An ultrathin sheet of S1 Se3 Si1 Sn1 (at the lattice parameters of SnGeSSe3) was studied in DFT-r2SCAN (remark: doubtful), where its E_vac − E_CBM equals 5.66 eV.
Within PET-OMat-S (machine-learned potential), the cadmium zinc sulfide CdZn5S6 in P3m1 (+1% biaxial strain parallel to (0001)) is found to have a volume of 21.4 Å^3/atom.